PBEsol (partly with r²SCAN force constants) + T-matrix and Boltzmann transport predicts that Ru incorporated on the B sublattice (Ru_B) in cubic boron monophosphide (net charge +1 per defect, number density 1 x 10^20/cm^3, scattering by free charge carriers excluded) (remark: the same calculation in r2SCAN missed its lab check on dopants that give free carriers; from a small supercell, whose images affect the defect strongly) has a mean phonon-defect scattering rate from the mass change alone (1.5 THz) of 0.39 ns⁻¹, a mean phonon-defect scattering rate from the mass change alone (2 THz) of 1.5 ns⁻¹, a mean phonon-defect scattering rate from the mass change alone (3 THz) of 14 ns⁻¹, a mean phonon-defect scattering rate from the mass change alone (4 THz) of 160 ns⁻¹, a mean phonon-defect scattering rate from the mass change alone (6 THz) of 120 ns⁻¹ and a mean phonon-defect scattering rate from the mass change alone (8 THz) of 72 ns⁻¹. r2SCAN gives Rh incorporated on the Ga sublattice (Rh_Ga) in wurtzite gallium mononitride (net spin moment: 2 μB for charge 0, 3 μB for charge -1) (remark: such values missed their lab check) a relaxation energy (charge 0, from the geometry of charge -1) of 0.55 eV, a Huang Rhys factor (charge 0, from the geometry of charge -1) of 12, an effective phonon energy (charge 0, along the 0/-1 configuration coordinate) of 40 meV, a relaxation energy (charge -1, from the geometry of charge 0) of 0.58 eV, a Huang Rhys factor (charge -1, from the geometry of charge 0) of 13 and an effective phonon energy (charge -1, along the 0/-1 configuration coordinate) of 39 meV.